Q: What does DFT (r2SCAN) give for rutile VO2 (-1.5% strain applied along the [110] axis)?
A: The density of states within about 0.2 eV of the Fermi energy is 0.459 states/eV per atom, the spin polarization near the Fermi level is 100 %, the highest spin moment of any atom is 1.131 μB, the elastic strain energy is 3.606 meV per atom and the longitudinal stress in uniaxial tension (+) or compression (−) is -7.543 GPa.